| compound | system | theory | remark | lg(A/s⁻¹) for the forward reaction of the adsorbed reactant, T = 250 °C | log10 of the first-order rate constant for reaction of the adsorbed species, in s⁻¹, at 250 °C |
|---|---|---|---|---|---|
| amorphous HfO2 with 6.7 OH per 100 Å² of surface | reaction O-[C3H9Si]* + HfCp(OMe)3 → O-Hf(C5H5)(OMe)2* + [C3H9Si]OMe (HfCp(OMe)3 = (cyclopentadienyl)trimethoxohafnium) at a full inhibitor layer of (dimethylamino)trimethylsilane (bound by SiMe3(NMe2) + H* → SiC3H9* + C2H7N; 2.5 per nm²), 1.19 nm² supercell, gas pressure 10 Pa | transition-state theory on r²SCAN+rVV10 | not checked against measurements; from a constrained structure, not a true saddle; one patch of a glass that a learned potential made; with estimated vibrations | 7.2 | -4.5 |